Simulation summary

| compound | case | functional | Bader charge of Ir (ground state) [e] | Bader charge of Ir (with the core hole, counting its charge) [e] |
|---|---|---|---|---|
| pristine iridium (111) substrate | surface Ir atom (bonded to 9 Ir, and to Al of the adsorbate; level with the adsorbate-free surface's top heavy atom) beside intact adsorbed AlMeCl2, surface concentration Γ = 0.98 nm⁻² | r²SCAN on r²SCAN+rVV10 geometries | -0.55 | -0.65 |